Q: What does transition-state theory on r²SCAN+rVV10 give for the reaction O-Hf(NEtMe)3* + H2O → O-Hf(NEtMe)2(OH)* + HNEtMe (co-reactant's ligand exchange; following O-H* + Hf(NEtMe)4 → O-Hf(NEtMe)3* + HNEtMe; the grafted Hf is bonded to two O of the surface) on hydroxylated m-ZrO2(-111) with 4.5 bridging OH groups per nm² (surface cell area 1.33 nm²) (remark: this method missed its lab check on barriers; a higher saddle may lie on the way; the barrier may be largely the molecule's release from another site)?
A: The log10 of the reaction rate per free site in s⁻¹ from the gas at 1 Torr and 300 °C is 3.3, the log10 of the reaction rate per free site in s⁻¹ from the gas at 1 Torr and 400 °C is 3.1, the log10 of the rate constant in s⁻¹ from the adsorbed state at 100 °C is -1.1, the log10 of the rate constant in s⁻¹ from the adsorbed state at 200 °C is 1.8, the log10 of the rate constant in s⁻¹ from the adsorbed state at 300 °C is 3.7 and the log10 of the rate constant in s⁻¹ from the adsorbed state at 400 °C is 5.1.

Q: What does hybrid DFT (HSE06) give for a regular O atom (as a self-trapping site) near the interface of amorphous HfO2 on amorphous In3GaZn2O8 (5.3 Å into the amorphous HfO2 from interface 2, at a site bonded to 2 Hf, Fermi level at the VBM of amorphous In3GaZn2O8) (remark: one site in one model; the carrier is trapped on other atoms nearby; not checked against measurements)?
A: The relative formation energy at q = +1, referenced to the neutral site as built is -0.68 eV.

Q: What does scalar-relativistic ωB97M-V give for an isolated neutral Cl–Te atom pair (ΔE = E_pair − ΣE_atom, lowest electronic state identified) (remark: not checked against measurements)?
A: The pair potential V(r) at r = 2 Å is -1.494 eV and the pair potential V(r) at r = 2.2 Å is -2.651 eV.

Q: What does RPBE-D3//r²SCAN+rVV10 give for O2 adsorption on fluorinated rutile-phase TiO2(110) (5.2 F_t and 5.2 F_br per nm²) (not dissociated, surface concentration 0.87E14 cm-2) (remark: not checked against measurements; depends on the slab's thickness; the surface is metastable, as it has a lower form)?
A: The adsorption energy (negative if bound) is -0.08 eV.

Task: estimate the DFT (PBEsol) result for polar orthorhombic (Pca21) HfO2 with Ce on 6.25% of the cation sites ((001) film at +1% biaxial strain, one quasi-random Hf30Ce2O64 cell) (remark: not checked against measurements).
Answer: ⟨ε^S⟩, static relative permittivity 24.7, out-of-plane static dielectric constant at fixed strain 24.7, orientationally averaged ε_∞ 5.32, ε_a at fixed strain (static, long axis) 21.8, constant-strain static dielectric constant, b-axis component 27.6 and static dielectric tensor component ε_33 at fixed strain, with 3 along the polar axis c 24.7

Task: estimate the RPBE on rescaled r²SCAN geometries result for a free-standing 0.68 nm thick (110) film of MoSi2 (space group I4/mmm) (3 atomic layers, with 5.6 H atoms/nm² adsorbed in an ordered layer on the top face, 300 K, current along [1-1-1]) (remark: not checked against measurements).
Answer: ballistic Landauer conductance per width 3.48 G₀/nm, ballistic conductance per unit cross-sectional area 0.394 ×10¹⁵ S/m², (G_bal/A)/(G_bal/A)_bulk 2.71, fraction of bulk conductivity at the same constant scattering time 1.68 and G_bal/G_bal,clean along the same crystal direction 0.650

Q: What does HSE06 (relaxed in HSE06) give for a-In-Zn-O (In:Zn = 1:3) containing an O_i defect (at a site where it rests at charge 0 as a peroxide ion, with O bonded to Zn at 2.00 Å, Zn at 2.08 Å, Zn at 2.22 Å, and O bonded to Zn at 2.04 Å, In at 2.13 Å, Zn at 2.13 Å) (remark: a learned potential made the glass; not checked against measurements, and a related check on crystals missed; one site in one model; a lower form of another sort isn't counted)?
A: The trap depth E_c − E_t (0/-) is 0.34 eV, the trap depth E_c − E_t (-/2-) is 0.84 eV, the trap level E_t − E_v (0/-) is 1.64 eV and the trap level E_t − E_v (-/2-) is 1.14 eV.

Task: estimate the optB88-vdW//rev-vdW-DF2 result for adsorbed CH2CHCHCHCCH on Al-terminated θ-CuAl2(001) (remark: the same calculation in rev-vdW-DF2 missed its lab check).
Answer: adsorption energy E_ads (negative = bound) -3.19 eV and E_f (vs. CH4(g), H2(g)) 5.93 eV

Q: What does B3LYP-D4/C-PCM give for the third transition state in the aqueous oxidation of the Ge-Si bond of GeHF2-SiH3 (a cluster model of SiGe) by H2O2 (3 further explicit waters, etchant at 1 mol/L, multistep oxidation; at this point: Ge-O forms, O-O breaks and H transfer)?
A: The distance between the central Ge and the leaving Si is 3.140 Å, the modulus of the imaginary frequency ω_i is 460 cm-1, the Ge-O distance (forming bond) is 2.439 Å and the entering group–reaction centre–leaving group angle is 33 deg.

Q: What does HISS give for the V_{O} defect in hafnon (HfSiO4) (spin magnetic moments of 1 and 0 μB in charge states +1 and 0, respectively) (remark: one charge is never the lowest (negative U))?
A: The offset ΔQ of the potential energy curve minima for charge states +1 and 0 is 3.32 amu^½ Å and the largest atomic displacement between the +1 and 0 charge states is 0.25 Å.

Q: What does transition-state theory on ωB97M(2)//PBE0-D3(BJ) give for the gas-phase reaction Zr(iBu)4 → ZrH(iBu)3 + Me2C=CH2 (remark: not checked against measurements; the saddle lies below the separated products)?
A: The common logarithm of the unimolecular rate coefficient in the high-pressure limit (s⁻¹), 200 °C is 2.1, the common logarithm of the unimolecular rate coefficient in the high-pressure limit (s⁻¹), 300 °C is 4.0 and the common logarithm of the unimolecular rate coefficient in the high-pressure limit (s⁻¹), 400 °C is 5.4.

Q: What does r²SCAN on r²SCAN+rVV10 geometries give for Sc in place of Al at the 180° domain wall on (11-20) in wurtzite AlN (the armchair inversion boundary, charge 0, one defect per 107 Å² of wall, wall moving held flat) (remark: not checked against measurements)?
A: The energy barrier for the DW to step through the point defect, easy direction of motion is 1.885 eV, the domain-wall step barrier through the defect, harder direction is 1.885 eV, the overall migration barrier of the domain wall past the defect in the easier direction is 2.108 eV, the overall migration barrier of the domain wall past the defect in the harder direction is 2.108 eV and the energy barrier for moving the defect-free domain wall over the same wall area is 2.048 eV.